Computed values

GGA-PBEsol predicts that Mn substituting for Cu in 2H-YCuO2 (space group P63/mmc) (1 in 8) has a substitution energy of 0.23 eV. vdW-DF2 gives Te substituting for I (Te_I) (site 2 of 3) in orthorhombic ZrI₂Cl (space group Amm2, #38) (1/16 substitution) a substitution energy of 0.51 eV. r²SCAN predicts that Ba substituting for Rb (Ba_Rb) in tetragonal RbNaMg₂P₂ (space group P4mm, #99) (1/8 substitution) has a substitution energy of -0.01 eV. r²SCAN predicts that Ge substituting for Bi in Cu4BiP10 (space group R3m) (1 in 4) has a substitution energy of -0.12 eV. PET-MAD-S 1.6+D3(BJ) (machine-learned potential) predicts that Te substituting for P (Te_P) in orthorhombic Ga₃N₂P (space group Imm2, #44) (1/5 substitution) has a substitution energy of 1.59 eV. GGA-PBEsol predicts that Se substituting for Br (Se_Br) in tetragonal Rb₂PtBr₂I₄ (space group I4/mmm, #139) (1/8 substitution) has a substitution energy of 1.78 eV. GGA-PBEsol predicts that Au substituting for Ag (Au_Ag) (site 2 of 2) in trigonal AgAl₅ (space group P3m1, #156) (1/8 substitution) has a substitution energy of -0.46 eV. HSE predicts that S substituting for Te in Na3TeF (space group Pm-3m) (1 in 8) (remark: doubtful: it includes the strain energy of another functional's geometry) has a substitution energy of 0.13 eV. PET-OMat-S (machine-learned potential) predicts that Ag substituting for Mg (Ag_Mg) in chalcopyrite MgSiP₂ (1/10 substitution) has a substitution energy of 1.54 eV. GGA-PBEsol predicts that W substituting for Ta in TiTa2B4 (space group Immm) (1 in 10) has a substitution energy of 0.74 eV. HSE predicts that Al substituting for Si (Al_Si) in orthorhombic SrRh₂SiGe (space group Cmme, #67) (1/6 substitution) has a substitution energy of 0.15 eV. LDA gives Mg substituting for Ge (Mg_Ge) in α-GeTe (1/16 substitution) a substitution energy of -1.30 eV. HSE gives P substituting for S (P_S) (site 3 of 3) in monoclinic Cd₆S₅Se (space group P2/m, #10) (1/10 substitution) (remark: doubtful: it includes the strain energy of another functional's geometry) a substitution energy of 2.43 eV. MACE-MPA-0 (machine-learned potential) predicts that Cl substituting for Te (next to 2 Pb and 4 Sn) in PbSn3Te4 (space group Cmmm) (1 in 16) has a substitution energy of -0.77 eV. r²SCAN+rVV10+SOC predicts that Sn substituting for Bi (Sn_Bi) in rhombohedral Cs₂InBiI₆ (space group R3̄, #148) (1/4 substitution) (remark: doubtful: it includes the strain energy of another functional's geometry) has a substitution energy of -0.62 eV. r²SCAN gives In substituting for Al (In_Al) in cubic UNi₄Al (space group F4̄3m, #216) (1/4 substitution) a substitution energy of 0.65 eV.